Computed values

Task: estimate the DFT (r2SCAN) result for the Ta$_{3}$Sc/ZrO$_{2}$ interface (remark: a learned potential made the glass; this method failed a lab check: effective work function on HfO₂).
Answer: effective workfunction Φ$_{eff}$ 3.74 eV

Task: estimate the DFT (r2SCAN) result for the AlNi/HfO$_{2}$ interface (remark: a learned potential made the glass; this method failed a lab check: effective work function on HfO₂).
Answer: effective workfunction Φ$_{eff}$ 3.80 eV

Q: What does DFT (r2SCAN) give for the BaHf/Al$_{2}$O$_{3}$ interface (remark: a learned potential made the glass; this method failed a lab check: effective work function on HfO₂)?
A: The effective workfunction Φ$_{eff}$ is 3.27 eV.

Task: estimate the DFT (r2SCAN) result for the Hf$_{3}$Sn/HfO$_{2}$ interface (remark: a learned potential made the glass; this method failed a lab check: effective work function on HfO₂).
Answer: effective workfunction Φ$_{eff}$ 3.53 eV

Q: What does DFT (r2SCAN) give for the AlRe/HfO$_{2}$ interface (remark: a learned potential made the glass; this method failed a lab check: effective work function on HfO₂)?
A: The effective workfunction Φ$_{eff}$ is 3.41 eV.

Q: What does DFT (r2SCAN) give for the CaLa/Al$_{2}$O$_{3}$ interface (remark: a learned potential made the glass; this method failed a lab check: effective work function on HfO₂)?
A: The effective workfunction Φ$_{eff}$ is 3.33 eV.

Task: estimate the DFT (r2SCAN) result for the OsPt/SiO$_{2}$ interface (remark: a learned potential made the glass).
Answer: effective workfunction Φ$_{eff}$ 4.72 eV, metal work function after separation from the dielectric 5.15 eV and unrelaxed work of separation 0.303 J/m^2

Q: What does DFT (r2SCAN) give for the Ta/SiO$_{2}$ interface (remark: a learned potential made the glass)?
A: The effective workfunction Φ$_{eff}$ is 4.03 eV, the metal work function after separation from the dielectric is 3.79 eV and the unrelaxed work of separation is 2.97 J/m^2.

Task: estimate the DFT (r2SCAN) result for the Ni$_{3}$Be/ZrO$_{2}$ interface (remark: a learned potential made the glass; this method failed a lab check: effective work function on HfO₂).
Answer: effective workfunction Φ$_{eff}$ 4.35 eV

Q: What does DFT (r2SCAN) give for the Ti$_{3}$Cd/SiO$_{2}$ interface (remark: a learned potential made the glass)?
A: The effective workfunction Φ$_{eff}$ is 3.79 eV, the metal work function after separation from the dielectric is 3.71 eV and the unrelaxed work of separation is 1.46 J/m^2.

Q: What does DFT (r2SCAN) give for the Y/SiO$_{2}$ interface (remark: a learned potential made the glass)?
A: The effective workfunction Φ$_{eff}$ is 3.22 eV and the metal work function after separation from the dielectric is 2.92 eV.

Q: What does DFT (r2SCAN) give for the Rh$_{3}$Sr/HfO$_{2}$ interface (remark: a learned potential made the glass; this method failed a lab check: effective work function on HfO₂)?
A: The effective workfunction Φ$_{eff}$ is 3.62 eV.

Task: estimate the DFT (r2SCAN) result for the Ti$_{3}$Ru/HfO$_{2}$ interface (remark: a learned potential made the glass; this method failed a lab check: effective work function on HfO₂).
Answer: effective workfunction Φ$_{eff}$ 3.61 eV

Task: estimate the DFT (r2SCAN) result for the IrTa/HfO$_{2}$ interface (remark: a learned potential made the glass; this method failed a lab check: effective work function on HfO₂).
Answer: effective workfunction Φ$_{eff}$ 3.98 eV

Q: What does DFT (r2SCAN) give for the Rh$_{3}$Cu/ZrO$_{2}$ interface (remark: a learned potential made the glass; this method failed a lab check: effective work function on HfO₂)?
A: The effective workfunction Φ$_{eff}$ is 4.58 eV.

Q: What does DFT (r2SCAN) give for the CaPt/ZrO$_{2}$ interface (remark: a learned potential made the glass; this method failed a lab check: effective work function on HfO₂)?
A: The effective workfunction Φ$_{eff}$ is 3.63 eV.

Task: estimate the DFT (r2SCAN) result for the Ti/SiO$_{2}$ interface (remark: a learned potential made the glass).
Answer: effective workfunction Φ$_{eff}$ 3.74 eV, metal work function after separation from the dielectric 3.54 eV and unrelaxed work of separation 3.26 J/m^2

Task: estimate the DFT (r2SCAN) result for the Hf$_{3}$Al/Al$_{2}$O$_{3}$ interface (remark: a learned potential made the glass; this method failed a lab check: effective work function on HfO₂).
Answer: effective workfunction Φ$_{eff}$ 3.65 eV

Task: estimate the DFT (r2SCAN) result for Mo3Hf on amorphous Al2O3 (remark: a learned potential made the glass; this method failed a lab check: effective work function on HfO₂).
Answer: effective workfunction Φ$_{eff}$ 3.91 eV

Task: estimate the DFT (r2SCAN) result for Be3Al on amorphous SiO2 (remark: a learned potential made the glass).
Answer: effective workfunction Φ$_{eff}$ 3.83 eV, metal work function after separation from the dielectric 4.20 eV and unrelaxed work of separation 1.20 J/m^2

Task: estimate the DFT (r2SCAN) result for the Au/SiO$_{2}$ interface (remark: a learned potential made the glass).
Answer: effective workfunction Φ$_{eff}$ 4.90 eV, metal work function after separation from the dielectric 5.15 eV and unrelaxed work of separation 0.06 J/m^2

Q: What does DFT (r2SCAN) give for W3Zr on amorphous HfO2 (remark: a learned potential made the glass; this method failed a lab check: effective work function on HfO₂)?
A: The effective workfunction Φ$_{eff}$ is 3.70 eV.

Task: estimate the DFT (r2SCAN) result for the V$_{3}$Ni/Al$_{2}$O$_{3}$ interface (remark: a learned potential made the glass; this method failed a lab check: effective work function on HfO₂).
Answer: effective workfunction Φ$_{eff}$ 4.05 eV

Q: What does DFT (r2SCAN) give for Zn3Sn on amorphous HfO2 (remark: a learned potential made the glass; this method failed a lab check: effective work function on HfO₂)?
A: The effective workfunction Φ$_{eff}$ is 3.98 eV.

Q: What does DFT (r2SCAN) give for BiRu on amorphous HfO2 (remark: a learned potential made the glass; this method failed a lab check: effective work function on HfO₂)?
A: The effective workfunction Φ$_{eff}$ is 4.40 eV.

Task: estimate the DFT (r2SCAN) result for the MgPd/SiO$_{2}$ interface (remark: a learned potential made the glass).
Answer: effective workfunction Φ$_{eff}$ 3.50 eV, metal work function after separation from the dielectric 3.43 eV and unrelaxed work of separation 1.17 J/m^2

Task: estimate the DFT (r2SCAN) result for the PbTa/ZrO$_{2}$ interface (remark: a learned potential made the glass; this method failed a lab check: effective work function on HfO₂).
Answer: effective workfunction Φ$_{eff}$ 4.13 eV

Task: estimate the DFT (r2SCAN) result for AlCo on amorphous ZrO2 (remark: a learned potential made the glass; this method failed a lab check: effective work function on HfO₂).
Answer: effective workfunction Φ$_{eff}$ 3.98 eV

Task: estimate the DFT (r2SCAN) result for Lu3Ni on amorphous HfSiO4 (remark: a learned potential made the glass; this method failed a lab check: effective work function on HfO₂).
Answer: effective workfunction Φ$_{eff}$ 3.69 eV

Q: What does DFT (r2SCAN) give for GaMo on amorphous ZrO2 (remark: a learned potential made the glass; this method failed a lab check: effective work function on HfO₂)?
A: The effective workfunction Φ$_{eff}$ is 3.96 eV.

Q: What does DFT (r2SCAN) give for the RuW/Al$_{2}$O$_{3}$ interface (remark: a learned potential made the glass; this method failed a lab check: effective work function on HfO₂)?
A: The effective workfunction Φ$_{eff}$ is 4.30 eV.

Q: What does DFT (r2SCAN) give for the AgMg/HfO$_{2}$ interface (remark: a learned potential made the glass; this method failed a lab check: effective work function on HfO₂)?
A: The effective workfunction Φ$_{eff}$ is 3.42 eV.